parallel MoSi2N4 bilayer sliding from AbBcBbA BcCaCcB to AbBcBbA CaAbAaC stacking, anion sites in capitals, lowest plane first, at a biaxial strain of -4%
functional: DFT-LDA
remark: the same calculation in r2SCAN+rVV10 missed its lab check
width of a shear domain wall (Frenkel-Kontorova model): 9.55 nm

a bilayer of WSiGeN4 (N-Ge-N-W-N-Si-N from the bottom) on WSiGeN4 (N-Si-N-W-N-Ge-N from the bottom) sliding from AbBcBbA BcCaCcB to AbBcBbA CaAbAaC stacking, sites lettered from the bottom, anions in capitals
functional: DFT-LDA
remark: the same calculation in r2SCAN+rVV10 missed its lab check
width of a shear domain wall (Frenkel-Kontorova model): 7.22 nm

MoSSe bilayer on the AbA BcB-to-AbA CaC sliding path, upper layer Se-Mo-S and lower layer S-Mo-Se (bottom to top), anion sites in capitals, lowest plane first, at a biaxial strain of +4%
functional: optB86b-vdW
remark: the same calculation in r2SCAN+rVV10 missed its lab check; sensitive to the choice of valence shells
width of a shear domain wall (Frenkel-Kontorova model): 3.38 nm